The reaction N-H* + SiH3(NSi2H6) → N-SiH2(NSi2H6)* + H2 on amorphous Si3N4 with 4.3 NH2 and 4.3 NH per nm² (1.16 nm² cell, gas at 10 Pa) was studied in transition-state theory on r²SCAN+rVV10 (remark: not checked against measurements; its edge-sharing tetrahedra may be unusually reactive; one patch of a glass that a learned potential made; the slab has a lower form; with estimated vibrations), where its log10 of the prefactor of desorption of the gaseous product in s⁻¹ (250 °C) equals 12.6 and its log10 of the rate constant of desorption of the gaseous product in s⁻¹ (250 °C) equals 12.7.